Calculated properties

Q: What does HSE06 hybrid DFT give for the (100) face of tetragonal Tl2PtCl5Br (I4mm) (13.8 Å thick film)?
A: The theoretical Eg is 2.79 eV.

Task: estimate the HSE06 hybrid DFT result for FePd3Cu (Cmcm).
Answer: theoretical Eg 0.00 eV

Q: What does HSE12 give for the (110) surface of Ta9Nb2 (C2/m) (8.9 Å film)?
A: The theoretical Eg is 0.00 eV.

Q: What does DFT (PBEsol) give for Ag8SbAs2 (C2/m)?
A: The theoretical Eg is 0.00 eV.